{"formula": "monoclinic LiGe2N3", "sg": "Cc, No. 9", "xc": "r²SCAN", "density [g cm⁻³]": 4.93, "cohesive energy [eV per atom]": 4.36}
{"formula": "hexagonal MoRbCsO4", "sg": "P6_3mc, No. 186", "xc": "PBE", "density [g cm⁻³]": 3.48, "cohesive energy [eV per atom]": 5.01}
{"formula": "rhombohedral NiTiB2O6", "sg": "R-3, No. 148", "xc": "r²SCAN+U", "density [g cm⁻³]": 4.15, "energy above the convex hull of competing phases [meV per atom]": -8}
{"formula": "rhombohedral Li2GeTeO6", "sg": "R3, No. 146", "xc": "r²SCAN", "density [g cm⁻³]": 4.96, "energy above the convex hull of competing phases [meV per atom]": -19, "cohesive energy [eV per atom]": 4.38}
{"formula": "tetragonal NH4SnI5", "sg": "P-42m, No. 111", "xc": "r²SCAN", "density [g cm⁻³]": 3.73, "energy above the convex hull of competing phases [meV per atom]": 42, "cohesive energy [eV per atom]": 2.57}
{"formula": "orthorhombic Pt5Sc2ULu2", "sg": "Cmcm, No. 63", "xc": "r²SCAN", "density [g cm⁻³]": 13.57, "energy above the convex hull of competing phases [meV per atom]": 15, "cohesive energy [eV per atom]": 6.29, "DOS at EF [per eV per atom]": 0.64}
{"formula": "triclinic Au5Ag3Se4", "sg": "P1, No. 1", "xc": "PBEsol", "density [g cm⁻³]": 10.58}
{"formula": "hexagonal Th2YB6", "sg": "P6/mmm, No. 191", "xc": "r²SCAN", "density [g cm⁻³]": 8.69, "energy above the convex hull of competing phases [meV per atom]": 45, "cohesive energy [eV per atom]": 6.44, "DOS at EF [per eV per atom]": 0.22}